DFT results

- cation-codoped polar orthorhombic ZrO2 containing Y (6.25% of cation sites) and Mo (3.12% of cation sites), unstressed, one Zr29Y2MoO64 SQS, +P to −P along the lowest unconstrained path located, 32 f.u. switched: HSE06 on r2SCAN+rVV10 geometries calculated band-gap energy (at the transition state) 3.66 eV
- (001)-oriented anatase TiO2/SnO2 superlattice, fully relaxed I-4m2 cell, repeat of 5 + 1 cation layers: HSE06 on r2SCAN+rVV10 geometries (remark: not checked against measurements) calculated band-gap energy 3.62 eV
- polar o-phase HfO2 (Pca2_1) doped with La on 6.25% of cation sites, with 1.56% of the O sites vacant for charge compensation and a further 3.12% vacant uncompensated, stress-free, one Hf30La2O61 SQS, homogeneous ferroelectric reversal along the tetragonal-mediated path: HSE06 on r2SCAN+rVV10 geometries (remark: an electronic state is unsure; the tetragonal structure is distorted) calculated band-gap energy (at the transition state) 1.71 eV
- Fe-substituted wurtzite AlN (16.7% cation-site substitution), stress-free, Al40Fe8N48 SQS supercell, one configuration: HSE06 on r2SCAN+rVV10 geometries (remark: this method missed its lab check; an electronic state is unsure) calculated band-gap energy (counting any defect levels) 2.53 eV